Simulation summary

W2Mo(001) surface (space group I4/mmm), 9.4 Å film
functional: r²SCAN
density of states within about 0.2 eV of the Fermi energy: 1.030 states/eV per atom

Hf8Sn(100) surface (space group I4/mmm), 9.5 Å film
functional: HISS
remark: doubtful
density of states within about 0.2 eV of the Fermi energy: 0.760 states/eV per atom

Ti6BP2(10-10) surface (space group P-62m), 16.9 Å film
functional: r²SCAN
density of states within about 0.2 eV of the Fermi energy: 0.756 states/eV per atom

HfZr4N(110) surface (space group P-1), 3.7 Å film
functional: HSE03
density of states within about 0.2 eV of the Fermi energy: 1.017 states/eV per atom